Q: What does LDA give for lithium lead iodide (#221)?
A: The electron band mass is 0.13 m_0.

Q: What does GLLB-SC give for GaAlP2 (R3m) (+1.2% shear strain between [0001] and [1-100]) (remark: doubtful)?
A: The electron band mass is 0.29 m_0.

Q: What does LDA give for AgK2Br3 (#164)?
A: The electron band mass is 0.32 m_0.

Task: estimate the GFN1-xTB (tight binding) result for a 2D sheet of PtZrS2Se2 (+4.5% uniaxial strain along a shortest lattice vector) (remark: doubtful).
Answer: electron band mass 0.65 m_0

Task: estimate the WC result for ordered InGa0.5Al0.5O3 (#146).
Answer: electron band mass 0.20 m_0

Task: estimate the GLLB-SC result for InGaO3 (R-3).
Answer: electron band mass 0.25 m_0

Q: What does PBEsol give for ordered CaZr0.5Ti0.5O3 (#87) (remark: doubtful)?
A: The electron band mass is 0.99 m_0.

Task: estimate the PBEsol result for Li7TaO6 (R3) (+0.5% biaxial strain in the (0001) plane) (remark: doubtful: the differences between the cells may be largely numerical noise or rounding).
Answer: electron band mass 2.40 m_0